wurtzite GaN (P63mc), Fe on Ga's site next to Zn on Ga's site, charge -1, spin 5/2, about Cs symmetry, nucleus: Ga with 4 N at 1.94 to 1.95 Å, 3.19 Å from the atom with the most spin; DD-PBE0 on HSE06 geometries; nuclear quadrupole coupling constant (NQCC) of gallium-69 -2.04 MHz; Voronoi spin population of the atom 0.009 electrons
beta-gallium oxide (C2/m), complex formed by a lithium-for-gallium substitution and a hydrogen interstitial, charge 0, spin 1/2, on the Ga site with 4 O at a mean 1.84 Å, about C1 symmetry, nucleus: Ga with 4 O at 1.83 to 1.86 Å, 3.28 Å from the atom with the most spin; PBEsol on HSE06 geometries (remark: the sign means little, as η is near 1); nuclear quadrupole coupling constant (NQCC) of gallium-69 15.6 MHz